Compound	Symmetry	Case	Theory	Remark	Shortest Cu–O separation, defect charge -2 [Å]	Δr(Cu) from the lattice site, q = -2 [Å]
Zn2SnO4	P4122	Cu on Sn's site	DD-RSH-CAM	this charge state isn't settled	1.97	0.04